With r2SCAN+rVV10 on rescaled r2SCAN geometries, we obtain for N trapped at a vacancy of Ti in titanium disilicide (Cmcm, orthorhombic) (remark: not checked against measurements) a log10 of the vacancies per host atom needed to trap half of the N (100 °C) of -15.2, a log10 of the vacancies per host atom needed to trap half of the N (400 °C) of -8.8 and a log10 of the vacancies per host atom needed to trap half of the N (800 °C) of -5.8.